DFT results

| formula | symmetry | theory | electron effective mass [m₀] |
|---|---|---|---|
| Ge1 Mg1 O5 Sn1 | C2/c | r2SCAN meta-GGA | 0.33 |
| LiI·H<sub>2</sub>O | Pmma | r2SCAN+D4 | 0.47 |
| RbHg2AsBr2 | P-4m2 | r2SCAN, without spin-orbit coupling | 0.14 |
| sodium calcium antimonide NaCaSb | Pnma | r2SCAN+rVV10 | 0.70 |